{"compound": "HfO2", "space_group": "P42/nmc", "system": "-3% biaxial strain in the (001) plane", "method": "DFT-PBEsol", "energy relative to the unstrained cell [meV/atom]": 40.24, "mean in-plane stress, positive in tension [GPa]": -20.31}
{"compound": "Cs2Ge2Cl3Br3", "space_group": "No. 8", "system": "(001) biaxial strain, ε = -1.2%", "method": "DFT (LDA)", "energy relative to the unstrained cell [meV/atom]": 1.918, "mean in-plane stress, positive in tension [GPa]": -0.814}
{"compound": "HZO (HfZrO4)", "space_group": "No. 115", "system": "ε_[100] = +2%, uniaxial", "method": "DFT-PBE", "energy relative to the unstrained cell [meV/atom]": 2.851, "uniaxial stress, positive in tension [GPa]": 4.061}
{"compound": "Pt3S4Se2", "space_group": "No. 164", "system": "under biaxial strain of +3% in the (0001) plane, other dimensions fixed", "method": "rev-vdW-DF2", "remark": "doubtful: it includes the strain energy of another functional's geometry", "energy relative to the unstrained cell [meV/atom]": 42.83}